First-principles data

β-Si₃N₄, defect pair of a H interstitial and a Si-on-N antisite defect, charge state 0, C1 symmetry, close to Cs by r2SCAN meta-GGA => H–Si bond length at the defect 1.478 angstrom, total magnetic moment (spin contribution) 0 μB
low quartz (SiO₂), defect pair of a H interstitial and a vacancy on the O sublattice, charge state +1, C1 symmetry by PBEsol at r2SCAN's lattice (remark: further local modes may be missing) => H–Si bond length at the defect 1.480 angstrom
Si, defect pair of a H interstitial and substitutional N, trigonal C_3v center, charge q = 0 by PBEsol at r2SCAN's lattice => d(H–Si) at the defect (64-atom host supercell, 1 k-point) 1.501 angstrom, average N–Si bond length (3 bonds of the defect N, 64-site supercell, single k-point) 1.845 angstrom